[rSCAN] AlIn3Sb2As2 in Cmm2 (remark: doubtful: it includes the strain energy of another functional's geometry): ΔE_mix vs. P-43m AlIn3As4 and P-43m AlIn3Sb4 = 27.65 meV atom⁻¹